{"formula": "hexagonal GaN", "case": "missing Ga atom, charge -1, spin 1, about Cs symmetry, nucleus: Ga with 4 N at 1.86 to 1.98 Å, 3.85 Å from the atom with the most spin, mean of 2 alike", "xc": "HSE", "quadrupole coupling eQVzz/h of ⁶⁹Ga [MHz]": -27.9, "field-gradient asymmetry η": 0.05, "net spin on the atom (in its Voronoi cell) [electrons]": 0.000, "net d spin on the atom (in its PAW sphere) [electrons]": 0.001}
{"formula": "monoclinic Ga2O3", "case": "complex formed by Ge replacing Ga and a missing Ga atom, charge -1, spin 1/2, on the Ga site with 4 O at a mean 1.84 Å and the Ga site with 4 O at a mean 1.84 Å, about Cs symmetry, nucleus: Ga with 6 O at 1.91 to 2.12 Å, 2.01 Å from the atom with the most spin", "xc": "DD-PBE0 on HSE06 geometries", "remark": "this charge is never the stable one", "quadrupole coupling eQVzz/h of ⁶⁹Ga [MHz]": 11.5, "net spin on the atom (in its Voronoi cell) [electrons]": -0.007}
{"formula": "InGaZnO4", "sg": "P2/m, No. 10", "case": "complex formed by Li replacing Zn and N replacing O, Ga and Zn ordered in rows, charge -1, spin 1/2, on the O site with 2 Ga and 2 Zn at a mean 2.03 Å, about Cs symmetry, nucleus: Ga with 4 O at 1.88 to 2.09 Å and 1 N at 1.90 Å, 1.9 Å from the atom with the most spin, mean of 2 alike", "xc": "r2SCAN on HSE06 geometries", "quadrupole coupling eQVzz/h of ⁶⁹Ga [MHz]": -21.6, "net spin on the atom (in its Voronoi cell) [electrons]": -0.009}